Q: What does DD-PBE0 on HSE06 geometries give for interstitial Rh in wurtzite GaN in P63mc (charge +1, spin 1, about C3v symmetry, nucleus: Ga with 4 N at 1.84 to 2.13 Å and 1 Rh at 2.30 Å, 2.3 Å from the atom with the most spin, mean of 3 alike) (remark: the isotropic part lacks core polarization)?
A: The isotropic hf interaction constant a of ⁶⁹Ga is -36.0 MHz and the anisotropic part (A∥ − a_iso)/2 of the ⁶⁹Ga hyperfine interaction is 1.38 MHz.

Task: estimate the HSE06 hybrid DFT result for molybdenum substituting for gallium (MoGa) in beta-Ga2O3 in C2/m, No. 12 (charge 0, spin 3/2, on the Ga site with 6 O at a mean 2.00 Å, about Cs symmetry, nucleus: Ga with 6 O at 1.93 to 2.09 Å, 3.12 Å from the atom with the most spin, mean of 2 alike) (remark: the isotropic part lacks core polarization).
Answer: isotropic hf interaction constant a of ⁶⁹Ga 34.2 MHz and anisotropic part (A∥ − a_iso)/2 of the ⁶⁹Ga hyperfine interaction 0.78 MHz